Q: What does ωB97M-V//r2SCAN+rVV10 give for the HfCl₄ + clean bixbyite In₂O₃(111) system (coverage 0.56 × 10¹⁴ cm⁻², molecular state) (remark: not checked against measurements; partly dissociated, with a bond stretched by over 18%; at best metastable, as a reacted form is lower in r2SCAN+rVV10)?
A: The adsorption energy (negative if bound) is -3.02 eV.

Task: estimate the HSE06 on r2SCAN geometries result for an O atom (bonded to 1 In and 3 Zn at 1.85 to 2.24 Å) in In-Ga-Zn oxide (amorphous, 1:1:2 metal atomic ratio) (defect-free, melt-quenched sample 1) (remark: such values missed their lab check; a learned potential made the glass; the sign means little, as η is near 1).
Answer: NQCC C_Q for ¹⁷O -2.42 MHz

Q: What does binary-encounter-Bethe (BEB) theory on Hartree-Fock orbitals with an ωB97M-V threshold give for gaseous ZrHF2 (name: difluorohydridozirconium) (remark: not checked against measurements; Hartree-Fock's electronic state may differ from DFT's)?
A: The Maxwellian EII rate coefficient at kT_e = 2 eV is 2.8e-16 m³/s, the Maxwellian EII rate coefficient at kT_e = 3 eV is 1.7e-15 m³/s, the Maxwellian EII rate coefficient at kT_e = 5 eV is 9e-15 m³/s and the Maxwellian EII rate coefficient at kT_e = 10 eV is 4.3e-14 m³/s.

Task: estimate the r2SCAN-D4//ωB97X-D3(BJ) result for the gas-phase dissociative electron attachment e⁻ + Ge(NHMe)4 → Ge(NHMe)3 + NHMe⁻ (remark: not checked against measurements).
Answer: thermochemical threshold Eth(0 K) 2.78 eV

Task: estimate the r2SCAN result for an O atom (bonded to 4 In; to 3 In without the defect; 3.73 Å from the defect) at an O vacancy holding one H (charge -1; as H on metal; the missing O was bonded to 3 In and 1 Zn; nearest metals In at 1.9 Å, Zn at 2.3 Å, In at 2.3 Å, In at 2.5 Å and In at 3.7 Å) in amorphous In-Ga-Zn oxide (In:Ga:Zn = 5:1:3) (remark: such values missed their lab check; a learned potential made the glass; it may ionize in a larger cell; metals trap two of the electrons, and in HSE06 such forms are almost never as stable as charge +1).
Answer: NQCC C_Q for ¹⁷O 1.96 MHz and asymmetry parameter η of the electric field gradient tensor 0.71

Task: estimate the harmonic transition-state theory on RPBE//rev-vdW-DF2 result for SiCl₃* → SiCl₂* + Cl* on the Si-terminated (101̄1) surface of hexagonal MoSi₂ (remark: the saddle is mainly another motion than the bond's breaking).
Answer: log10(kf/s⁻¹) at 200 °C 8.4, log10(kf/s⁻¹) at 300 °C 9.1, log10(kf/s⁻¹) at 400 °C 9.6 and log₁₀(k_−1/s⁻¹), reverse step, per site with θ = 1 for each reacting adsorbate, T = 300 °C 4.6

Q: What does r2SCAN give for a nearest-neighbor Hᵢ–V_{W} pair in 2H-tungsten diselenide in #194 (2H polytype, at the measured lattice, charge -1, C2v symmetry, local vibrational mode: the 3rd highest of 3, a bend or wag of H across its bonds to W and W) (remark: the ground state's spin is unsure; may depend on the cell's size and k-points)?
A: The fraction of the mode's kinetic energy localized on the defect's H atom is 0.99 and the vibration angle of the defect's H atom with respect to the c-axis is 0 degrees.

Task: estimate the optB88-vdW//rev-vdW-DF2 result for *BHBr → *BH + *Br over Mo(110) (remark: the same calculation in rev-vdW-DF2 missed its lab check).
Answer: ETS − EIS, with the adsorbed reactant as initial state 0.12 eV

Task: estimate the PBEsol ΔSCF on r2SCAN+rVV10 geometries result for an O atom (in C3H7O2; bonded to H and C) of reacted EtCOOH (turned into C3H7O2 (with H from the slab, on Si)) on Si0.5Ge0.5(100)-(2×1), with one H on each dimer atom (coverage 0.82 per nm²) (remark: one random arrangement of the alloy; other products may be lower).
Answer: oxygen 1s ionisation energy referred to the adsorbate-free surface's vacuum level after calibration against a single measured line 537.58 eV

Task: estimate the rev-vdW-DF2 result for an ordered monolayer of the alkene C8H7F9 (Si-H* + R-CH=CH2 → Si-CH2CH2R*, R = 1H,1H,2H,2H-perfluorohexyl) on Si(100)-(2×1), with one H on each dimer atom (3.38 molecules per nm², 2 per cell) (remark: this kind of calculation missed its lab check; such changes were mostly too negative).
Answer: surface-dipole contribution to the work function change on coating (vacuum-level step, no band bending) 0.58 eV

Q: What does B2GP-PLYP-D3(BJ)//ωB97X-D3(BJ) give for the gas-phase dissociative ionization e⁻ + GaMe(OMe)2 → Ga(OMe)2⁺ + CH3 + 2 e⁻ (remark: not checked against measurements)?
A: The thermochemical threshold Eth(0 K) is 10.50 eV.

Q: What does optB88-vdW//rev-vdW-DF2 give for the reaction cyclo[CH(O)CHCHCHCHCH]* → cyclo[CCHCH(O)CHCHCH]* + H* on Ru(0001) (remark: the same calculation in rev-vdW-DF2 missed its lab check)?
A: The ETS − EIS, with the adsorbed reactant as initial state is 0.92 eV.

Task: estimate the HSE06 on r2SCAN geometries result for an In atom (bonded to 6 O at 2.16 to 2.35 Å) in amorphous In-Zn oxide (In:Zn = 5:1) (defect-free, quenched sample 2) (remark: such values missed their lab check, which had only other elements; a learned potential made the glass).
Answer: ¹¹⁵In NQCC (C_Q) 150 MHz

Task: estimate the r2SCAN+rVV10 result for the etch step COF2(g) → COF (on 1 Ga and 1 O) + F (on 2 Zn) (COF2 breaking its C-F bond) on bare amorphous InGaZnO4 (1.16 nm² cell) (remark: one patch of a glass that a learned potential made; the path starts from an adduct).
Answer: ΔZPE_ads (before reaction) 0.08 eV

Task: estimate the RPBE//rev-vdW-DF2 result for the reaction tmeda* → CH3N(CH3)CH2CHN(CH3)CH3* + H* on Al/Ni-terminated NiAl(110) (tmeda: tetramethylethylenediamine) (remark: not checked against measurements).
Answer: ΔE of reaction with adsorbates at infinite separation 0.49 eV

Q: What does r2SCAN+rVV10 give for a C atom (in C2H5O; bonded to 2 H, O and C) of reacted EtOH (split into C2H5O (on Hf) and H (on O)) on bare monoclinic HfO2(001) (coverage 0.95 per nm²) (remark: the surface is metastable, as it has a lower form; other products may be lower)?
A: The bond length d(C-H) is 1.09 Å, the bond length d(C-O) is 1.44 Å, the d_C-C is 1.51 Å and the height above the topmost non-hydrogen atom of the adsorbate-free surface is 1.5 Å.

Q: What does r2SCAN+rVV10 give for the reaction Si-N + H2O → Si-OH + H-N of one molecule with one Si-N bond in Si₄₄N₆₂H₂₆ supercell representing amorphous SiN:H with 20 at% H (at one 1.79 Å bond picked for a low transition state and for a low product, with the attacked Si bonded to 1 H and 3 N, and the leaving N to 1 H and 2 Si at angles of 109° and 136° to the bond, in the product) (remark: the glass is a bond-switching model)?
A: The Bader effective charge of the Si being attacked is 3.04 e, the Bader charge on the leaving N atom is -1.60 e, the net Bader charge on the reacting molecule's O is -1.48 e and the partial charge (Bader) on the transferred H is 0.45 e.

Task: estimate the scalar-relativistic Hartree-Fock result for a single gas-phase pair of neutral Ar and Ba atoms (lowest-energy state found, classical scattering from the repulsive branch, as a function of c.m. collision energy) (remark: not checked against measurements).
Answer: σm at 100 eV 5.36 Å², σm at 300 eV 3.06 Å², σm at 1000 eV 1.46 Å² and σm at 3000 eV 0.706 Å²

Q: What does ωB97M-V//ωB97X-D3(BJ) give for the gas-phase dissociation MoMeCl4 → MoCl4 + CH3 (remark: not checked against measurements)?
A: The BDE(0 K) is 0.92 eV.

Task: estimate the r2SCAN result for ZrBr (zirconium monobromide) in #166 (structure optimized with r2SCAN) (remark: without dispersion, so weakly bound layers or chains may lie too far apart; its Fermi surface is small, so slight doping could change this greatly; it has a gap, or nearly one, in some functional, so may be no metal).
Answer: Fermi velocity averaged over the Fermi surface 1.67 ×10⁵ m/s

Q: What does ωB97M-V//ωB97X-D3(BJ) give for gaseous GaH2(NEtMe) (name: (ethylmethylamido)dihydridogallium)?
A: The N 2p contribution to the hole orbital after ionisation without geometry relaxation is 69 %, the H 1s contribution to the hole orbital after ionisation without geometry relaxation is 13 %, the Ga 4p contribution to the hole orbital after ionisation without geometry relaxation is 8 %, the C 2p contribution to the hole orbital after ionisation without geometry relaxation is 7 % and the RMS radius of the vertically ionized orbital is 1.5 Å.

Task: estimate the RPBE result for vanadium (V, which isn't a vacancy) on Ta's site in theta-TaN in P-6m2 (remark: not checked against measurements).
Answer: V_rel -3.8 Å³, slope of the defect formation energy versus biaxial strain in the (001) plane (tensile positive) 101 meV/% and ∂E_form/∂ε for [100] uniaxial loading with free lateral relaxation, tensile strain positive 36 meV/%

Q: What does LC-ωPBE-D3(BJ)/SMD//B3LYP-D4 give for the aqueous cleavage of the Ga-N bond of Ga(OH)2(H2O)-NHGa(OH)2(H2O) (a cluster model of GaN) by H2SO4 (3 further explicit waters, etchant at 1 mol/L, its parts already together, a path on which the metal first binds the new group) (remark: this method missed its lab check; the change with temperature is unreliable; the metal has fewer neighbors than in many solids, so may react far more easily than its film; the metal may hold too few waters; ωB97M-V's barriers on metals are below measured ones; forms with a further bridge, which can be much lower, were left out)?
A: The log10(k_Eyring/s⁻¹) per bond at 80 °C with 1 mol/L pre-associated etchant is 2.9 and the log10(k_Eyring/s⁻¹) per bond at 160 °C with 1 mol/L pre-associated etchant is 4.9.

Q: What does LDA on r2SCAN+rVV10 geometries give for a hexagonal wurtzite GaN(0001) slab between the N-terminated (111) surfaces of two ZrN electrodes shorted together (8 cation layers thick, rock-salt ZrN strained to match the film, abrupt interfaces, single domain) (remark: the same calculation in HSE06 missed its lab check; carriers spilled into the film in r2SCAN+rVV10, so barriers and fields reflect a pinned band edge, not the interface; in GaN, electron barriers came out too high and hole barriers too low)?
A: The electron barrier height for polarization directed away from the interface is -0.51 eV, the φBn at the interface where P points from the film into the electrode is 0.60 eV, the hole SBH at the interface on the tail side of the polarization vector is 2.47 eV and the p-type SBH (polarization into the interface) is 1.36 eV.